{"formula": "Pb3CdTe4", "sg": "Imma", "case": "under biaxial strain of -2.4% in the (100) plane", "xc": "DFT (LDA)", "volume [Å³/atom]": 29.4}
{"formula": "KLiTaNbO6", "sg": "R3", "xc": "SevenNet-l3i5+D3(BJ) (machine-learned potential)", "volume [Å³/atom]": 13.0}